The (010) surface of Mg2Zn2S3Te (Cm) (8.0 Å film) was studied in HSE12, where its conduction band minimum below the vacuum level equals 2.92 eV.